An In atom (bonded to 6 O at 2.09 to 2.45 Å) in non-crystalline InGaZnO4 formed by cooling at 270 kelvin per picosecond (undefected host, quenched structure no. 4) was studied in r2SCAN (remark: such values missed their lab check, which had only other elements; a learned potential made the glass), where its quadrupole coupling C_Q of ¹¹⁵In equals 180 MHz and its field-gradient asymmetry η equals 0.19.